Computed values

crystal	symmetry	theory	result
SrOsO3	C2/m	DFT-r2SCAN	E_form -2.0 eV atom⁻¹
K2TlRhCl8	P2/m	r²SCAN+rVV10	electron effective mass along an axis tilted 10 degrees from [101] 1.5 m_e; electron effective mass me* along the b direction 3.0 m_e; conduction-band effective mass along the [10−1] axis 5.3 m_e
ScPt2Au	I-4m2, No. 119	DFT-r2SCAN	density of states at the Fermi level with spin-orbit coupling 0.26 per eV per atom
Nb2Ir2InSb	I-42d, No. 122	r²SCAN shifted to the HSE06 gap	computed energy difference ΔE (absorption onset minus band gap) 0.43 eV; direct absorption onset at α = 10 μm⁻¹ 1.93 eV; linear absorption coefficient (direct transitions, 589 nm) 19 per μm; theoretical maximum power conversion efficiency of a 0.5 μm thick solar cell from direct absorption 23.5 %